DFT results

Zn2BaP2 (space group I4/mmm, No. 139) was studied in PET-OMAD-S (machine-learned potential) (remark: without LO-TO splitting), where its maximum zone-center phonon frequency (no LO-TO splitting) equals 291 cm⁻¹.

AlInN2 (space group P3m1, No. 156) was studied in DFT (PBEsol) (remark: without LO-TO splitting), where its maximum zone-center phonon frequency (no LO-TO splitting) equals 755 cm⁻¹.